DFT results

At the DD-RSH-CAM level, ruthenium at the molybdenum position in molybdenite (molybdenum disulfide) (P63/mmc) shows an emission FWHM at 300 K for electron capture in charge state +1 of 0.24 eV.

At the DD-RSH-CAM level, potassium at the silicon position in beta-silicon nitride shows an emission FWHM at 300 K for electron capture in charge state -2 of 0.74 eV.

According to DD-RSH-CAM, bromine at the oxygen position in HZO (Cmmm) (Wyckoff 4g, CN = 1 (Hf) + 2 (Zr), ⟨d⟩ = 2.10 Å) (remark: a lower state may be missing; a charge may not be stable; this method missed its lab check on levels) has a full width at half maximum of the emission band at 300 K for hole capture at charge 0 of 0.63 eV.

According to HSE06, calcium at the dysprosium position in bixbyite dysprosium oxide (substitutional site 8a, coordination number 6 with O ligands, mean bond length at the site 2.28 Å) (remark: a lower state may be missing; a charge may not be stable; not checked against measurements) has an emission FWHM at 300 K for electron capture in charge state 0 of 0.63 eV.

At the HSE06 level, tantalum at the aluminum position in Al7BN8 (Cm) (alloy with ordered site occupancy, 4b crystallographic site with 4 adjacent nitrogen atoms, 1.90 Å away on average) shows a full width at half maximum of the emission band at 300 K for hole capture at charge +1 of 0.76 eV.

According to DD-RSH-CAM, tin at the tantalum position in ferroelectric lithium tantalate (remark: this method missed its lab check on levels) has an emission FWHM at 300 K for electron capture in charge state 0 of 0.81 eV.

At the HSE06 level, sodium at the gallium position in α-gallium oxide (R-3c) (remark: a charge may not be stable) shows an emission FWHM at 300 K for electron capture in charge state -1 of 0.74 eV.

According to DD-RSH-CAM, zirconium at the aluminum position in YAl3N4 (Cm) (ordered compound, not a random alloy, Wyckoff site 2a, 4 × N at d_avg = 1.95 Å) (remark: this method missed its lab check on levels) has a full width at half maximum of the emission band at 300 K for hole capture at charge 0 of 0.62 eV.

At the HSE06 level, silicon at the oxygen position in bixbyite yttrium oxide shows a full width at half maximum of the emission band at 300 K for hole capture at charge +3 of 0.60 eV.

According to HSE06, gadolinium at the silicon position in 4H-silicon carbide (substitutional site 2a, coordination number 4 with C ligands, mean bond length at the site 1.88 Å) (remark: not checked against measurements) has an emission FWHM at 300 K for electron capture in charge state 0 of 0.49 eV.

At the DD-RSH-CAM level, cerium at the aluminum position in aluminum nitride (remark: not checked against measurements) shows a full width at half maximum of the emission band at 300 K for hole capture at charge 0 of 0.67 eV.

At the HSE06 level, ruthenium in an interstitial position in hexagonal lanthanum oxide (P-3m1) (remark: a lower state may be missing; this method missed its lab check on levels) shows a full width at half maximum of the emission band at 300 K for hole capture at charge +1 of 0.73 eV.

At the HSE06 level, Au on Al's site in InAl7N8 (Cm) (an ordered alloy, on the 4b site with 4 N neighbours at a mean 1.90 Å) shows a full width at half maximum of the emission band at 300 K for hole capture at charge -2 of 0.48 eV.

At the DD-RSH-CAM level, interstitial Co in rutile TiO2 (P42/mnm) (remark: a lower state may be missing; this method missed its lab check on levels) shows an emission FWHM at 300 K for electron capture in charge state +3 of 0.72 eV.

At the DD-RSH-CAM level, Be on B's site in h-BN (P63/mmc) (remark: a lower state may be missing; this method missed its lab check on levels) shows an emission FWHM at 300 K for electron capture in charge state 0 of 0.68 eV.

At the HSE06 level, cobalt at the gallium position in GaAl7N8 (Cm) (ordered phase of the alloy) (remark: this method missed its lab check on levels) shows an emission FWHM at 300 K for electron capture in charge state 0 of 0.58 eV.

At the DD-RSH-CAM level, barium at the tin position in rutile tin dioxide shows a full width at half maximum of the emission band at 300 K for hole capture at charge -1 of 0.62 eV.

According to DD-RSH-CAM, ruthenium in an interstitial position in zinc-blende boron phosphide (remark: a lower state may be missing; this method missed its lab check on levels) has an emission FWHM at 300 K for electron capture in charge state +1 of 0.31 eV.

At the HSE06 level, interstitial Ru in C (Fd-3m) (remark: a lower state may be missing; not converged with the cell's size; this method missed its lab check on levels) shows an emission FWHM at 300 K for electron capture in charge state +1 of 0.27 eV.

According to HSE06, germanium at the carbon position in silicon carbodiimide nitride (Aea2) has an emission FWHM at 300 K for electron capture in charge state 0 of 0.86 eV.

At the DD-RSH-CAM level, Sb on Zn's site in wurtzite ZnO (P63mc) (remark: a charge may not be stable) shows a full width at half maximum of the emission band at 300 K for hole capture at charge +2 of 0.68 eV.

At the DD-RSH-CAM level, Pd on Si's site in GeSi3 (P-4m2) (an ordered alloy, on the 1c site with 4 Si neighbours at a mean 2.36 Å) (remark: this method missed its lab check on levels) shows a full width at half maximum of the emission band at 300 K for hole capture at charge -1 of 0.21 eV.

According to DD-RSH-CAM, indium at the hafnium position in zircon-type hafnium silicate (remark: a lower state may be missing; a charge may not be stable; this method missed its lab check on levels) has an emission FWHM at 300 K for electron capture in charge state 0 of 0.85 eV.

At the HSE06 level, interstitial Au in Si2ON2 (Cmc21) (remark: a lower state may be missing; the carriers may be the host's own; this method missed its lab check on levels) shows a full width at half maximum of the emission band at 300 K for hole capture at charge 0 of 0.70 eV.